First-principles data

Formula & Case & Functional & Remark & Stretched N-H bond length in the TS geometry (bond breaking) [Å] & ν$_{imag}$ of the transition state (magnitude, slab frozen) [cm^-1] & net Bader charge of the adsorbate at the transition state [e] & Zero-point energy contribution to the forward activation barrier [eV] \\
\hline
the reaction CNH* → CN* + H* on Si-terminated IrSi(011) (axes b < a < c) precovered with 15.3 Si per nm² & 1.57 nm² cell & rev-vdW-DF2 & the barrier may be far too high, as the path may not begin at the reactant's lowest pose; the layer is metastable & 1.21 & 659 & -0.60 & -0.22 \\
N$_2$H$_4$* → NH$_2$NH* + H* on Mo(321) already carrying 7.2 × 10¹⁴ Cl adatoms/cm² & 1.11 nm² surface supercell & rev-vdW-DF2 & - & 1.37 & 1231 & -0.30 & -0.19 \\